{"formula": "Al4Sb3As", "sg": "R-3m", "case": "at 1.5 GPa", "xc": "HSE06 hybrid DFT", "DOS near EF (about ±0.2 eV) [states/eV per atom]": 0.352}
{"formula": "Fe8Co2SnSi", "sg": "I4/mmm, #139", "xc": "HSE06 hybrid DFT", "DOS near EF (about ±0.4 eV) [states/eV per atom]": 0.320, "spin polarization ratio near the Fermi energy [%]": -19.12, "maximum spin magnetic moment on a single atom [Bohr magnetons]": 3.244}
{"formula": "Ge2As2Te5", "sg": "P-3m1", "case": "-0.8% biaxial strain in the (10-10) plane", "xc": "r2SCAN+rVV10", "lattice parameter c [Å]": 16.72, "calculated density [g/cm3]": 6.348, "average nearest-neighbor distance [Å]": 2.877, "shortest Ge–X distance (X in the first shell) [Å]": 2.916, "longest Ge–neighbour distance in the first coordination sphere [Å]": 2.954, "ε⊥ (normal to the (10-10) plane) [%]": 0.444, "experimental value": "unstrained Ge2As2Te5 (trigonal, P-3m1): a = 4.084, c = 17.01 Å, density 6.3 g/cm³ (X-ray density)"}
{"formula": "Y2GeO5", "sg": "Cmc2_1, #36", "xc": "DFT (PBEsol)", "static dielectric constant": 14.2}
{"formula": "Cd4ZnSTe4", "sg": "R3m", "xc": "r2SCAN meta-GGA", "hole effective mass mh* harmonically averaged over directions [m_e]": 0.251}
{"formula": "KMgBiCl6", "sg": "P312, #149", "xc": "B3PW91", "theoretical VBM–CBM gap [eV]": 5.31}
{"formula": "MgCN2", "sg": "R-3m, #166", "xc": "HSE06+BSE", "ground-state direct-exciton binding energy [eV]": 2.008, "real part of the complex refractive index at 589 nm with excitonic effects": 1.934}
{"formula": "CGe2Si2", "sg": "R3m, #160", "xc": "HSE06 hybrid DFT", "average volume per atom [Å³ per atom]": 16.9}
{"formula": "BeZnTe2", "sg": "P3m1, #156", "xc": "PET-OMat-S (machine-learned potential)", "remark": "without LO-TO splitting", "maximum zone-center phonon frequency (no LO-TO splitting) [cm-1]": 450}
{"formula": "Ca2P", "sg": "Pnnm, #58", "xc": "DFT (PBEsol)", "average volume per atom [Å³ per atom]": 31.1}
{"formula": "AgMg4Zn", "sg": "Cmmm, #65", "xc": "rVV10", "theoretical VBM–CBM gap [eV]": 0.00}
{"formula": "Hf2Nb2CN3", "sg": "P-3m1, #164", "xc": "DFT (PBEsol)", "DOS near EF (about ±0.2 eV) [states/eV per atom]": 0.327, "G_VRH [GPa]": 163.8, "Young's modulus E in the Hill approximation [GPa]": 414.0, "elastic stiffness coefficient c11 [GPa]": 535.0, "elastic stiffness coefficient c12 [GPa]": 179.1, "elastic stiffness coefficient c13 [GPa]": 154.0}
{"formula": "1T-VTe2", "sg": "P-3m1", "case": "-1.5% biaxial strain in the (0001) plane", "xc": "HSE06+D3(BJ)", "remark": "without LO-TO splitting", "maximum zone-center phonon frequency (no LO-TO splitting) [cm-1]": 271}
{"formula": "Ba2MgP2", "sg": "Cmc2_1, #36", "xc": "DFT (PBEsol)", "theoretical minimum vertical band gap [eV]": 1.083}
{"formula": "Ga4AlN4As", "sg": "I-4m2", "case": "at 20 GPa", "xc": "HSE06 hybrid DFT", "average volume per atom [Å³ per atom]": 11.7}
{"formula": "RhAl3", "sg": "P6_3/mmc, #194", "xc": "DFT-LDA", "theoretical VBM–CBM gap [eV]": 0.00}
{"formula": "CsHgBrCl2", "sg": "P2_1/m, #11", "xc": "PBEsol+D3", "remark": "doubtful", "hole effective mass mh* harmonically averaged over directions [m_e]": 1.621}
{"formula": "rhombohedral Ni3C", "case": "(10-10) biaxial strain, ε∥ = +2%, ε⊥ = 0", "xc": "r2SCAN meta-GGA", "DOS near EF (about ±0.2 eV) [states/eV per atom]": 0.640, "strain energy [meV atom⁻¹]": 10.56, "⟨σ∥⟩ (tension positive) [GPa]": 8.364}
{"formula": "HgGaAlS3Se", "sg": "P1, #1", "case": "(010) in-plane biaxial strain of -3%", "xc": "DFT-LDA", "average volume per atom [Å³ per atom]": 21.5}
{"formula": "MgTaPd6", "sg": "P4/mmm, #123", "xc": "r2SCAN meta-GGA", "enthalpy of formation [eV per atom]": -0.56}
{"formula": "Zr4V4SiGe3", "sg": "I4mm, #107", "xc": "PET-MAD-S 1.6 (machine-learned potential)", "remark": "without LO-TO splitting", "maximum zone-center phonon frequency (no LO-TO splitting) [cm-1]": 344}
{"formula": "In4Sn", "sg": "C2/m, #12", "case": "(001) in-plane biaxial strain of -1.5%", "xc": "HSE06 hybrid DFT", "average volume per atom [Å³ per atom]": 26.1}
{"formula": "MgRuO4", "sg": "Pnc2, #30", "case": "(001) in-plane biaxial strain of -0.8%", "xc": "HSE06 hybrid DFT", "average volume per atom [Å³ per atom]": 10.6}
{"formula": "InAl3N4", "sg": "Pm, #6", "case": "(010) in-plane biaxial strain of -1%", "xc": "PET-OMAD-S (machine-learned potential)", "strain energy [meV atom⁻¹]": 2.653, "⟨σ∥⟩ (tension positive) [GPa]": -3.563}